Simulation summary

Cu5Si2 in Cmcm | DFT (r2SCAN) | abs. cross section per particle volume (small sphere in water, 400–700 nm): 24 μm²/μm³ | abs. cross section per particle volume (small sphere in water, 700–1350 nm): 1.3 μm²/μm³
ThIn in Pbcm | DFT (r2SCAN) | abs. cross section per particle volume (small sphere in water, 400–700 nm): 16 μm²/μm³ | abs. cross section per particle volume (small sphere in water, 700–1350 nm): 3.9 μm²/μm³
tetragonal ScZr2Rh in P4mm | DFT (r2SCAN) | abs. cross section per particle volume (small sphere in water, 400–700 nm): 17 μm²/μm³ | abs. cross section per particle volume (small sphere in water, 700–1350 nm): 4.5 μm²/μm³
monoclinic Hf4Ni2SbP in Pm | DFT (r2SCAN) | abs. cross section per particle volume (small sphere in water, 400–700 nm): 14 μm²/μm³ | abs. cross section per particle volume (small sphere in water, 700–1350 nm): 6.8 μm²/μm³
rhombohedral Zr8C5 in R-3m | DFT (r2SCAN) | abs. cross section per particle volume (small sphere in water, 400–700 nm): 16 μm²/μm³ | abs. cross section per particle volume (small sphere in water, 700–1350 nm): 7.3 μm²/μm³
hexagonal BaPd3In2 in P6/mmm | DFT (r2SCAN) | abs. cross section per particle volume (small sphere in water, 400–700 nm): 24 μm²/μm³ | abs. cross section per particle volume (small sphere in water, 700–1350 nm): 5.5 μm²/μm³
tetragonal Zr2TaGe2 in P4/mbm | DFT (r2SCAN) | abs. cross section per particle volume (small sphere in water, 400–700 nm): 13 μm²/μm³ | abs. cross section per particle volume (small sphere in water, 700–1350 nm): 5.5 μm²/μm³
orthorhombic SrLa5Ag6 in Cmmm | DFT (r2SCAN) | abs. cross section per particle volume (small sphere in water, 400–700 nm): 29 μm²/μm³ | abs. cross section per particle volume (small sphere in water, 700–1350 nm): 8.7 μm²/μm³
V2Ru3Pt in I41/amd | DFT (r2SCAN) | abs. cross section per particle volume (small sphere in water, 400–700 nm): 7.3 μm²/μm³ | abs. cross section per particle volume (small sphere in water, 700–1350 nm): 2.5 μm²/μm³
hexagonal CaAu6Zn4 in P-6m2 | DFT (r2SCAN) | abs. cross section per particle volume (small sphere in water, 400–700 nm): 23 μm²/μm³ | abs. cross section per particle volume (small sphere in water, 700–1350 nm): 2.2 μm²/μm³
hexagonal Zr5Sn in P-62m | DFT (r2SCAN) | abs. cross section per particle volume (small sphere in water, 400–700 nm): 13 μm²/μm³ | abs. cross section per particle volume (small sphere in water, 700–1350 nm): 3.8 μm²/μm³
tetragonal RuAgP in P4/nmm | DFT (r2SCAN) | abs. cross section per particle volume (small sphere in water, 400–700 nm): 14 μm²/μm³ | abs. cross section per particle volume (small sphere in water, 700–1350 nm): 2.8 μm²/μm³
trigonal HfVCAs in P-3m1 | DFT (r2SCAN) | abs. cross section per particle volume (small sphere in water, 400–700 nm): 15 μm²/μm³ | abs. cross section per particle volume (small sphere in water, 700–1350 nm): 4.9 μm²/μm³
orthorhombic DyNiSn in Pnma | DFT (r2SCAN) | abs. cross section per particle volume (small sphere in water, 400–700 nm): 16 μm²/μm³ | abs. cross section per particle volume (small sphere in water, 700–1350 nm): 6.9 μm²/μm³
orthorhombic Tm2Ni2In in Cmmm | DFT (r2SCAN) | abs. cross section per particle volume (small sphere in water, 400–700 nm): 19 μm²/μm³ | abs. cross section per particle volume (small sphere in water, 700–1350 nm): 5.9 μm²/μm³
tetragonal YAg4Al8 in I4/mmm | DFT (r2SCAN) | abs. cross section per particle volume (small sphere in water, 400–700 nm): 9.0 μm²/μm³ | abs. cross section per particle volume (small sphere in water, 700–1350 nm): 3.5 μm²/μm³